DFT results

Crystal  Symmetry  System  Theory  Remark  Result
titanium trialuminide  I4/mmm  (103) face, outer planes as cut: Al/Al/Ti/Al at depths of 0.0/0.6/1.1/1.7 Å, axes: 3.8 × 3.8 × 8.6 Å  optB88-vdW//rev-vdW-DF2  not checked against measurements  surface formation energy (at mid-range chemical potentials) 1.72 J m-2
Si(CH3)2(OH)* fragmentation step giving Si(CH3)(OH)* + CH3* on an Mo(110) slab  -  -  rev-vdW-DF2  not checked against measurements  reaction energy for separately adsorbed reactants and products -0.37 eV
glassy Ga2O3  -  O atom (bonded to 3 Ga; 3.90 Å from the defect) at interstitial H (charge -1; as a hydroxyl; nearest metals Ga at 2.5 Å, Ga at 2.6 Å, Ga at 2.6 Å, Ga at 2.7 Å and Ga at 3.0 Å)  DFT-r2SCAN  such values missed their lab check; a learned potential made the glass; metals trap two of the electrons, and in HSE06 such forms are almost never as stable as charge +1  ¹⁷O NMR quadrupolar coupling parameter C_Q 3.79 MHz; electric-field-gradient (EFG) asymmetry η 0.15
O interstitial in 4:1:1 (In:Ga:Zn) amorphous In-Ga-Zn oxide  -  at a site where it rests at charge 0 as a peroxide ion, with O bonded to Zn at 2.01 Å, In at 2.21 Å, In at 2.65 Å, and O bonded to In at 2.20 Å, In at 2.26 Å, Fermi level at the conduction band minimum, against ½O2  DFT-HSE06  a learned potential made the glass; not checked against measurements, and a related check on crystals missed; a single hole may be bound too weakly; one site in one model; includes a lasting rearrangement of the glass  defect formation energy, q = -1 0.42 eV
the reaction 4/3 AlH3(N(CH3)3)(g) + RuCl4(g) → Ru(s) + 4/3 AlCl3(g) + 4/3 N(CH3)3(g) + 2 H2(g)  -  -  RPBE//rev-vdW-DF2  this method missed its lab check, putting depositions too far uphill  electronic energy change of the reaction, ΔE -5.85 eV; free energy change of the reaction at 200 °C, 1 bar of each gas -7.24 eV; free energy change of the reaction at 300 °C, 1 bar of each gas -7.51 eV; free energy change of the reaction at 400 °C, 1 bar of each gas -7.78 eV
a-TiO2 slab with 4.1 surface OH per nm²  -  HfCl4 adsorbed on a full inhibitor layer of ethanol (bound by EtOH + OH* → C2H5O* + H2O; 4.1 per nm²), 1.46 nm² cell  r²SCAN+rVV10  one patch of a glass that a learned potential made  nearest-neighbour distance from the molecule's Cl to surface Ti 2.73 angstrom; nearest-neighbour distance from the molecule's Hf to surface O 2.19 angstrom; d(Hf_mol···O_inh), shortest 2.11 angstrom; precursor Hf height relative to the top of the undisturbed layer (highest heavy atom) -0.6 angstrom; net Bader charge of the adsorbed molecule -0.13 e
monoclinic (P21/c) HfO2 with Ba on 6.25% of the cation sites and compensating vacancies on 3.12% of the O sites  -  clamped to the polar phase's (001) plane at 0% biaxial strain, in its own lowest orientation, one quasi-random Hf30Ba2O62 cell  DFT (LDA)  not checked against measurements  shortest axis of the pseudocubic unit cell 4.973 angstrom; bpc (apc ≤ bpc ≤ cpc) 5.226 angstrom; longest pseudocubic lattice parameter 5.292 angstrom
P21/c Hf0.5Zr0.5O2 with 6.25% of the cations replaced by Pb, charge-balanced by O vacancies at 3.12% site concentration  -  stress-free, one quasi-random Hf15Zr15Pb2O62 cell  r²SCAN+rVV10  -  unit-cell angle β 98.5 °; cell volume per cation 34.73 Å³
wurtzite GaN  P63mc  interstitial H next to interstitial N, charge 0, C1 symmetry, local vibrational mode: the 3rd highest of 8, a bend or wag of H across its bond to N  DFT-r2SCAN  -  wave number within the harmonic approximation 1121 cm-1; harmonic vibrational frequency with one ¹⁴N atom 1.02 Å from the defect's H replaced by ¹⁵N 1119 cm-1
silicon nitride wet-etch step in which water, aided by H3PO4, cleaves the Si-N bond of the model cluster SiH(OH)2-NHSiH3 in aqueous solution  -  3 further explicit waters, etchant at 1 mol/L, associative path  ωB97M-V/SMD//B3LYP-D4  this method missed its lab check; the change with temperature is unreliable; ωB97M-V's Si-N barriers are far below those from measured etch rates  Gibbs free energy barrier at 80 °C (largest rise from the reactants or any preceding minimum) 58.0 kJ/mol; log10 of the pseudo-first-order Eyring rate constant per bond in s⁻¹ at 80 °C and 1 mol/L etchant 4.3; Gibbs free energy barrier at 160 °C (largest rise from the reactants or any preceding minimum) 75.4 kJ/mol; log10 of the pseudo-first-order Eyring rate constant per bond in s⁻¹ at 160 °C and 1 mol/L etchant 3.9
neutral Mo atom interacting with a neutral Pb atom in vacuum  -  lowest electronic state found, relative to the separate atoms  scalar-relativistic r²SCAN  not checked against measurements; lacks spin-orbit coupling, which matters here  pair interaction energy at an interatomic distance of 1.1 Å 191.5 eV; pair interaction energy at an interatomic distance of 1.2 Å 127.7 eV; pair interaction energy at an interatomic distance of 1.3 Å 86.24 eV; pair interaction energy at an interatomic distance of 1.4 Å 58.38 eV; pair interaction energy at an interatomic distance of 1.5 Å 39.34 eV; pair interaction energy at an interatomic distance of 1.6 Å 26.10 eV
the gas-phase ligand exchange HfCl4 + AlH(CH3)2 → HfHCl3 + Al(CH3)2Cl  -  -  ωB97X-D3(BJ)  -  distance between the Hf and Cl atoms of the reacting bond in the first reactant 2.31 angstrom; Mayer bond order in reactant 1 of the Hf–Cl bond involved in the reaction 1.17; q(Hf) (Hirshfeld, reactant 1) 0.66 e; Al–H bond length (reacting bond, second reactant) 1.59 angstrom; Mayer bond order in reactant 2 of the Al–H bond involved in the reaction 0.94; Hirshfeld atomic charge q(Al) in the second reactant 0.55 e